Calculations on Au2Ba3Ge4Pd2 [Immm] with DFT-r2SCAN yield a Ba 5p orbital occupancy per atom of 6.0, a Ba 5p-band center vs. E_F (occupied states) of -13.61 eV, a Pd 4d orbital occupancy per atom of 9.3, a Pd 4d-band center vs. E_F (occupied states) of -3.37 eV, an Au 5d orbital occupancy per atom of 9.7 and an Au 5d-band center vs. E_F (occupied states) of -4.79 eV.
With r2SCAN+U, we obtain for MoO2Te [P-1] a Te 5p orbital occupancy per atom of 3.3 and a Te 5p-band center vs. E_F (occupied states) of -3.52 eV.
With r2SCAN+U, we obtain for Cs5PuO6 [C2/m] a Cs 5p orbital occupancy per atom of 5.9, a VBM-referenced center of mass of the occupied Cs 5p partial DOS of -7.74 eV, a Pu 6d orbital occupancy per atom of 1.7, a VBM-referenced center of mass of the occupied Pu 6d partial DOS of -2.52 eV, a Pu 5f orbital occupancy per atom of 4.7 and a VBM-referenced center of mass of the occupied Pu 5f partial DOS of -1.45 eV.
Calculations on B2F8Ge [C2] with r2SCAN+rVV10 yield a Ge 4s orbital occupancy per atom of 1.8, a VBM-referenced center of mass of the occupied Ge 4s partial DOS of -3.18 eV, a Ge 4p orbital occupancy per atom of 0.8, a VBM-referenced center of mass of the occupied Ge 4p partial DOS of -3.75 eV, a B 2p orbital occupancy per atom of 0.8 and a VBM-referenced center of mass of the occupied B 2p partial DOS of -5.36 eV.
With DFT-r2SCAN, we obtain for InNi4Sn6 [I-42m] a Sn 5s orbital occupancy per atom of 1.5, a Sn 5s-band center vs. E_F (occupied states) of -7.67 eV, a Sn 5p orbital occupancy per atom of 2.6 and a Sn 5p-band center vs. E_F (occupied states) of -3.91 eV.
Calculations on CuGaN2Ti4 [P-6m2] with DFT-r2SCAN yield a Ti 3d orbital occupancy per atom of 2.7, a Ti 3d-band center vs. E_F (occupied states) of -2.45 eV, a Cu 3d orbital occupancy per atom of 9.7, a Cu 3d-band center vs. E_F (occupied states) of -3.04 eV, a Ga 4s orbital occupancy per atom of 1.2 and a Ga 4s-band center vs. E_F (occupied states) of -6.26 eV.
Calculations on HfTiFeCo [F-43m] with DFT-r2SCAN yield a Co 3d orbital occupancy per atom of 7.8 and a Co 3d-band center vs. E_F (occupied states) of -2.37 eV.
With r2SCAN+rVV10, we obtain for Br5ClRb2Re [I4mm] a Rb 4p orbital occupancy per atom of 6.0, a VBM-referenced center of mass of the occupied Rb 4p partial DOS of -9.93 eV, a Re 5d orbital occupancy per atom of 5.1, a VBM-referenced center of mass of the occupied Re 5d partial DOS of -2.89 eV, a Br 4p orbital occupancy per atom of 5.4 and a VBM-referenced center of mass of the occupied Br 4p partial DOS of -2.29 eV.
With DFT-r2SCAN, we obtain for TiVGaC [P-3m1] a Ga 4p orbital occupancy per atom of 2.3, a Ga 4p-band center vs. E_F (occupied states) of -2.98 eV, a C 2p orbital occupancy per atom of 3.3 and a C 2p-band center vs. E_F (occupied states) of -4.05 eV.
With DFT-r2SCAN, we obtain for Ce2GaN5Nb [Cmc21] a Ce 5d orbital occupancy per atom of 1.5, a Ce 5d-band center vs. E_F (occupied states) of -3.75 eV, a Ce 4f orbital occupancy per atom of 1.0, a Ce 4f-band center vs. E_F (occupied states) of -1.74 eV, a Ga 4s orbital occupancy per atom of 0.7 and a Ga 4s-band center vs. E_F (occupied states) of -8.52 eV.
With DFT-r2SCAN, we obtain for Au4Ca2GeZn3 [P-4m2] a Ge 4p orbital occupancy per atom of 3.6 and a Ge 4p-band center vs. E_F (occupied states) of -3.27 eV.
With r2SCAN+rVV10, we obtain for CsMgS3Y [Cmcm] a Cs 5p orbital occupancy per atom of 6.0, a VBM-referenced center of mass of the occupied Cs 5p partial DOS of -7.34 eV, an Y 4d orbital occupancy per atom of 1.8, a S 3p orbital occupancy per atom of 5.1 and a VBM-referenced center of mass of the occupied S 3p partial DOS of -1.39 eV.
With DFT-r2SCAN, we obtain for AgLa2Pd2 [P4/mbm] an Ag 4d orbital occupancy per atom of 9.8 and an Ag 4d-band center vs. E_F (occupied states) of -4.71 eV.
Calculations on MgIr3(SO4)6 [R3] with DFT-r2SCAN yield an Ir 5d orbital occupancy per atom of 6.9, an Ir 5d-band center vs. E_F (occupied states) of -2.48 eV, a S 3p orbital occupancy per atom of 1.2, a S 3p-band center vs. E_F (occupied states) of -7.95 eV, an O 2p orbital occupancy per atom of 4.9 and an O 2p-band center vs. E_F (occupied states) of -4.80 eV.
With r2SCAN+rVV10, we obtain for C4H4ILiO5 [P21/c] a H 1s orbital occupancy per atom of 0.4, a VBM-referenced center of mass of the occupied H 1s partial DOS of -6.72 eV, a C 2p orbital occupancy per atom of 2.2, a VBM-referenced center of mass of the occupied C 2p partial DOS of -5.34 eV, an O 2p orbital occupancy per atom of 4.8 and a VBM-referenced center of mass of the occupied O 2p partial DOS of -3.76 eV.
Calculations on Al2SnY5 [I4/mcm] with DFT-r2SCAN yield an Y 4d orbital occupancy per atom of 2.0, an Y 4d-band center vs. E_F (occupied states) of -1.50 eV, an Al 3p orbital occupancy per atom of 2.5, an Al 3p-band center vs. E_F (occupied states) of -1.63 eV, a Sn 5s orbital occupancy per atom of 1.4 and a Sn 5s-band center vs. E_F (occupied states) of -7.58 eV.
Calculations on AgHgSI [P212121] with r2SCAN+rVV10 yield an Ag 4d orbital occupancy per atom of 9.9, a VBM-referenced center of mass of the occupied Ag 4d partial DOS of -2.74 eV, a Hg 5d orbital occupancy per atom of 9.9, a VBM-referenced center of mass of the occupied Hg 5d partial DOS of -6.65 eV, a S 3p orbital occupancy per atom of 4.8 and a VBM-referenced center of mass of the occupied S 3p partial DOS of -3.06 eV.
Calculations on Li3BaSr2BiSb2 [Amm2] with r2SCAN+rVV10 yield a Ba 5p orbital occupancy per atom of 6.0, a VBM-referenced center of mass of the occupied Ba 5p partial DOS of -13.35 eV, a Bi 6s orbital occupancy per atom of 1.8, a VBM-referenced center of mass of the occupied Bi 6s partial DOS of -9.92 eV, a Bi 6p orbital occupancy per atom of 4.8 and a VBM-referenced center of mass of the occupied Bi 6p partial DOS of -1.38 eV.
Calculations on GeI8Na3Tl3 [R-3m] with r2SCAN+rVV10 yield a Tl 6s orbital occupancy per atom of 2.0, a VBM-referenced center of mass of the occupied Tl 6s partial DOS of -4.12 eV, a Tl 6p orbital occupancy per atom of 0.9, a Ge 4s orbital occupancy per atom of 2.0, a VBM-referenced center of mass of the occupied Ge 4s partial DOS of -6.48 eV and a Ge 4p orbital occupancy per atom of 1.8.
Calculations on Au2Bi6PtRh [P21/c] with r2SCAN+rVV10 yield a Bi 6s orbital occupancy per atom of 1.9, a Bi 6s-band center vs. E_F (occupied states) of -11.04 eV, a Bi 6p orbital occupancy per atom of 3.1 and a Bi 6p-band center vs. E_F (occupied states) of -3.26 eV.
Calculations on Al4GeLa2Pt3 [P-4m2] with DFT-r2SCAN yield a La 5d orbital occupancy per atom of 2.1, a La 5d-band center vs. E_F (occupied states) of -2.51 eV, a La 4f orbital occupancy per atom of 0.2, a La 4f-band center vs. E_F (occupied states) of -2.00 eV, a Pt 5d orbital occupancy per atom of 9.0 and a Pt 5d-band center vs. E_F (occupied states) of -3.69 eV.
With r2SCAN+rVV10, we obtain for GaLa5Te4 [I4/m] a Ga 4p orbital occupancy per atom of 2.3, a Ga 4p-band center vs. E_F (occupied states) of -0.88 eV, a Te 5s orbital occupancy per atom of 1.6, a Te 5s-band center vs. E_F (occupied states) of -12.06 eV, a Te 5p orbital occupancy per atom of 4.4 and a Te 5p-band center vs. E_F (occupied states) of -3.80 eV.
With DFT-r2SCAN, we obtain for Al2Au7Cu [I4/mmm] a Cu 3d orbital occupancy per atom of 9.8, a Cu 3d-band center vs. E_F (occupied states) of -2.17 eV, an Au 5d orbital occupancy per atom of 9.7, an Au 5d-band center vs. E_F (occupied states) of -4.88 eV, an Al 3p orbital occupancy per atom of 2.5 and an Al 3p-band center vs. E_F (occupied states) of -4.24 eV.
Calculations on La2O10Te2W [C2/c] with DFT-r2SCAN yield a La 5d orbital occupancy per atom of 1.1, a VBM-referenced center of mass of the occupied La 5d partial DOS of -3.00 eV, a La 4f orbital occupancy per atom of 0.2, a VBM-referenced center of mass of the occupied La 4f partial DOS of -2.01 eV, a W 5d orbital occupancy per atom of 3.1 and a VBM-referenced center of mass of the occupied W 5d partial DOS of -3.98 eV.
Calculations on F3HMgRb2 [Immm] with DFT-r2SCAN yield a Rb 4p orbital occupancy per atom of 6.0, a VBM-referenced center of mass of the occupied Rb 4p partial DOS of -9.33 eV, a H 1s orbital occupancy per atom of 1.7, a VBM-referenced center of mass of the occupied H 1s partial DOS of -0.43 eV, a F 2p orbital occupancy per atom of 5.8 and a VBM-referenced center of mass of the occupied F 2p partial DOS of -3.23 eV.
Calculations on AgFeSn4 [I4/mcm] with DFT-r2SCAN yield a Fe 3d orbital occupancy per atom of 6.8, a Fe 3d-band center vs. E_F (occupied states) of -2.40 eV, an Ag 4d orbital occupancy per atom of 9.8, an Ag 4d-band center vs. E_F (occupied states) of -5.34 eV, a Sn 5s orbital occupancy per atom of 1.6 and a Sn 5s-band center vs. E_F (occupied states) of -7.05 eV.
With r2SCAN+rVV10, we obtain for Ba2RhZnN [P4/mmm] a N 2p orbital occupancy per atom of 4.2 and a N 2p-band center vs. E_F (occupied states) of -4.05 eV.
Calculations on AgGa3Zn3 [P63/m] with DFT-r2SCAN yield a Ga 4p orbital occupancy per atom of 2.3 and a Ga 4p-band center vs. E_F (occupied states) of -4.25 eV.
Calculations on Mg4CuAu5 [P4/mmm] with DFT-r2SCAN yield a Cu 3d orbital occupancy per atom of 9.8, a Cu 3d-band center vs. E_F (occupied states) of -2.48 eV, an Au 5d orbital occupancy per atom of 9.8 and an Au 5d-band center vs. E_F (occupied states) of -5.04 eV.
Calculations on Ni2PTe2 [P63/mmc] with r2SCAN+rVV10 yield a Te 5p orbital occupancy per atom of 4.2 and a Te 5p-band center vs. E_F (occupied states) of -3.56 eV.
With DFT-r2SCAN, we obtain for WMoMn4 [F-43m] a W 5d orbital occupancy per atom of 5.1, a W 5d-band center vs. E_F (occupied states) of -2.28 eV, a Mo 4d orbital occupancy per atom of 5.4, a Mo 4d-band center vs. E_F (occupied states) of -2.24 eV, a Mn 3d orbital occupancy per atom of 5.7 and a Mn 3d-band center vs. E_F (occupied states) of -2.91 eV.
Calculations on EuCl2·2H2O [C2/c] with r2SCAN+rVV10 yield a H 1s orbital occupancy per atom of 0.4, a VBM-referenced center of mass of the occupied H 1s partial DOS of -11.10 eV, a Cl 3p orbital occupancy per atom of 5.5 and a VBM-referenced center of mass of the occupied Cl 3p partial DOS of -5.40 eV.